- trigonal TiKIO6 (space group P312): r²SCAN+rVV10 static dielectric constant 9.7
- NaMgBO3 (space group C2/c): r²SCAN static dielectric constant 7.9
- monoclinic Sb2SiO5 (space group C2/c): r²SCAN static dielectric constant 56.5
- orthorhombic Ga2Sr3N4 (space group Pnna): r²SCAN static dielectric constant 21.9
- monoclinic NbNdO4 (space group P21/c): r²SCAN static dielectric constant 28.6; vs experimental value: NbNdO4 (C2/c): static permittivity = 19.6 (ceramic, at microwave frequency)
- Sb2Se2S (space group R-3m): r²SCAN static dielectric constant 120.6
- alpha-GaPO4 (space group P3121): r²SCAN static dielectric constant 5.6; vs experimental value: static permittivity = 5.8 (low-temperature form, point group 32, single crystal, along a, 298 K, clamped)
- monoclinic BiSbSe2I2 (space group P21/m): r²SCAN+rVV10 static dielectric constant 57.3
- monoclinic VNbBaO6 (space group Pc): r²SCAN static dielectric constant 29.9
- tetragonal Cd2Mg2KAs3 (space group P-4m2): GGA-PBEsol static dielectric constant 21.2
- rhombohedral KSbP2O8 (space group R-3): r²SCAN+rVV10 static dielectric constant 6.8
- NbO2Cl (space group Ama2): r²SCAN+rVV10 static dielectric constant 14.7
- monoclinic Pb3Cs4F10 (space group Pc): r²SCAN static dielectric constant 12.5
- K3Au3As2 (space group R-3m): r²SCAN+rVV10 static dielectric constant 14.1
- monoclinic ReAlBi2O8 (space group Pm): r²SCAN static dielectric constant 9.2
- ScInF6 (space group R-3): r²SCAN static dielectric constant 6.3
- defect chalcopyrite Ga2CdTe4 (space group I-4): r²SCAN+rVV10 static dielectric constant 11.4
- tetragonal ScLiO2 (space group I41/amd): r²SCAN static dielectric constant 23.0
- pyrite FeS2 (space group Pa-3): r²SCAN static dielectric constant 18.5; vs experimental value: static permittivity = 26.31 (infrared reflectivity oscillator fit)
- trigonal Li5KSe3 (space group P3m1): r²SCAN+rVV10 static dielectric constant 14.0
- tetragonal MgF2 (space group I4/m): r²SCAN+rVV10 static dielectric constant 3.7; vs experimental value: MgF2 (P42/mnm): static permittivity = 5 (bulk value)
- monoclinic BeBaB2O5 (space group C2): r²SCAN+rVV10 static dielectric constant 7.4
- orthorhombic La3O6B (space group Cmc21): r²SCAN static dielectric constant 18.0
- orthorhombic GaInN2 (space group Pna21): r²SCAN static dielectric constant 11.7
- monoclinic BaBe2P2O8 (space group C2/c): r²SCAN static dielectric constant 7.0
- cubic RhBiTe (space group P213): r²SCAN static dielectric constant 41.7
- BaS2 (space group C2/c): r²SCAN static dielectric constant 9.4
- 2H-CdI2 (space group P-3m1): r²SCAN+rVV10 static dielectric constant 9.8; vs experimental value: CdI2 (phase not stated): static permittivity = 5.4 (along c, infrared reflectivity)
- rhombohedral CPN3 (space group R-3c): HSE static dielectric constant 14.2
- orthorhombic WOCl3 (space group Imm2): r²SCAN+rVV10 static dielectric constant 9.8
- monoclinic AlMg2LiNa4F12 (space group P21): r²SCAN static dielectric constant 7.1
- triclinic TaWO7Cl (space group P-1): r²SCAN+rVV10 static dielectric constant 30.0